Computed values

Task: estimate the PBEsol result for rhombohedral Cd4MgSeTe4 [R3m, No. 160].
Answer: harmonic average of the effective mass of holes over crystal directions 0.190 mₑ, Voigt–Reuss–Hill shear modulus 13.64 GPa, E_Hill 36.89 GPa, elastic tensor component C11 63.98 GPa and elastic tensor component C12 32.42 GPa